Simulation summary

## InAlMo2O8 (space group P-3m1, trigonal), +0.5% (0001) biaxial strain
PET-OMAD-S (machine-learned potential) results
E_strained − E_unstrained: 0.407 meV atom⁻¹
average in-plane stress (tensile positive): 0.810 GPa

## Pd2CuZn6 (space group P-62m, hexagonal)
MACE-MPA-0 (machine-learned potential) results
average volume per atom: 14.5 A^3/atom